rhombohedral Ni₃PbBiS₂ in R-3m; r2SCAN; formation energy: -0.33 eV/atom
orthorhombic ZrCl₄ in Pca2₁; HSE06+D3; formation energy: -2.03 eV/atom; vs expt.: ZrCl4 (monoclinic, P2/c): formation enthalpy = -980 kJ/mol
hexagonal BaLuPd₂P₂ in P6₃/mmc; r2SCAN; formation energy: -1.20 eV/atom
monoclinic Rb₂Hg₃Se₄ in Cm; r2SCAN+rVV10; formation energy: -0.69 eV/atom
hexagonal NaSrBrCl₂ in P6₃mc; r2SCAN; formation energy: -2.37 eV/atom
SnGeO3 in P-31m; r2SCAN; formation energy: -1.66 eV/atom
tetragonal LiF in P4₂/mnm; r2SCAN; formation energy: -3.13 eV/atom; vs expt.: LiF (rock-salt, Fm-3m): formation enthalpy = -146.3 kcal/mol
tetragonal TlPd₂Te₂ in I4/mmm; PBE; formation energy: -0.27 eV/atom